DFT results

Calculations on an O atom (bonded to 2 Ga and 1 Zn; 3.09 Å from the defect) at interstitial H (charge +1; as a hydroxyl; nearest metals Zn at 2.3 Å, Zn at 2.4 Å, Ga at 2.5 Å, Ga at 2.8 Å and In at 3.2 Å) in amorphous InGaZnO4 (cooled at 270 K/ps) with LAK on r²SCAN geometries (remark: such values missed their lab check; a learned potential made the glass) yield a C_Q (e²qQ/h) of ¹⁷O of 4.25 MHz.
With r²SCAN+rVV10, we obtain for the initially clean (10-10) surface of GaN after 4.1 N per nm² have each been replaced by 3 Cl (A = 0.99 nm² per surface cell) (remark: a rebuilt layer, which a real surface needn't reach) a vacuum-level shift ΔE_vac from the unmodified surface, with the slab-interior potential as reference of 1.57 eV.
With r²SCAN+rVV10, we obtain for one Ni atom on suspended single-layer 1H-MoTe2 with one O substituting for Te on the upper side (where the adatom comes to rest after approaching the upper face) a q_Bader(Ni) of -0.03 e, a Hirshfeld-partitioned spin magnetization on Ni of 0.00 Bohr magnetons, a total magnetic moment of 0 Bohr magnetons, a shortest Ni–O distance d_min of 2.00 Å, a shortest Ni–Mo distance d_min of 2.31 Å and a shortest Ni–Te distance d_min of 2.45 Å.
Calculations on CO2 adsorbed on bare AlN(10-10) (coverage 1.08 per nm², intact) with r²SCAN+rVV10 yield an adsorbate net charge from Bader analysis of -0.66 e and an E_vac(after adsorption) − E_vac(before adsorption) of 0.58 eV.
Calculations on an interstitial Ru atom in monoclinic hafnium oxide (spin magnetic moments of 1 and 0 μB in charge states -1 and -2, respectively) with HSE06 (remark: one charge is never the lowest (negative U)) yield a mass-weighted atomic displacement between the relaxed -1 and -2 charge states of 2.67 amu^½ Å and a maximum atomic displacement between charge states -1 and -2 of 0.18 Å.
With LAK on r²SCAN geometries, we obtain for a Zn atom (bonded to 5 O at 2.06 to 2.14 Å) in amorphous indium-zinc oxide (1:3 In:Zn) (undefected host, quenched structure no. 4) (remark: such values missed their lab check; a learned potential made the glass) a ⁶⁷Zn NQCC (C_Q) of 14.8 MHz.
With binary-encounter-Bethe (BEB) theory on Hartree-Fock orbitals with an ωB97M-V threshold, we obtain for gaseous Ru(CO)2(N2) (name: dicarbonyl(dinitrogen)ruthenium) (remark: not checked against measurements; Hartree-Fock's electronic state may differ from DFT's) a total electron ionization (EI) cross-section maximum of 14.0 Å² and an electron energy at the ionization cross section maximum of 87 eV.
With dielectric-dependent range-separated hybrid r²SCAN, we obtain for the adjacent V_Mo + H_ads pair (substitutional vanadium plus adatom) in freestanding 1L-MoSe2 (2H) (remark: the same atoms are lower as another defect; such values missed their lab check) an ε(+/0) − Ev of 0.11 eV, an Ec − ε(+/0) of 2.33 eV, an absolute (+1/0) transition level (vacuum level = 0) of -5.88 eV, an ε(0/−) − Ev of 1.99 eV, an Ec − ε(0/−) of 0.44 eV and an absolute (0/-1) transition level (vacuum level = 0) of -3.99 eV.
With r²SCAN + Boltzmann transport with a constant mean free path, we obtain for B2 AgCd (relaxed using the r2SCAN functional) (remark: this method missed its lab check; the lattice has imaginary phonons at 295 K in one or more functionals; the mean Hall coefficient's sign depends on the scattering that is assumed) a low-field ordinary Hall constant at 295 K (positive if hole-like) of 0.521 ×10⁻¹⁰ m³/C.
With r²SCAN+rVV10//rev-vdW-DF2, we obtain for Mo(CH3C(CH2)(CH3)N) on the Si-terminated Mo3Si(110) surface (remark: the same calculation in rev-vdW-DF2 missed its lab check) a formation energy referenced to solid Mo and gas-phase CH4, NH3 and H2 of 3.59 eV.
Calculations on the solution reaction H2O2 + Sn(OH)3(OIn(OH)2(H2O)) → Sn(OH)3(OOH) + In(OH)3(H2O) (solvent: water) (1 molar in pure water, molecules treated as undissociated, explicit solvent omitted) with r²SCAN-D4/SMD//B3LYP-D4 (remark: checked against only a few measurements) yield a ΔG of reaction (25 °C) of 17.8 kJ mol⁻¹.
Calculations on a vacancy of O in HfZrO4 (space group Pc) (polar orthorhombic phase, Hf and Zr in alternate (001) planes, charge -1, spin 1/2, on the O site with 2 Hf and 2 Zr at a mean 2.19 Å, about C1 symmetry, nucleus: Zr with 6 O at 2.10 to 2.26 Å, 3.33 Å from the atom with the most spin) with DD-PBE0 on HSE06 geometries (remark: hardly checked against measurements for such a metal; much of the isotropic part may be the PAW potential's error; the isotropic part is numerically unsure by about 3 MHz; the orbital term is left out, and may be large; the isotropic part lacks core polarization) yield an isotropic hyperfine parameter a for zirconium-91 of 27.3 MHz.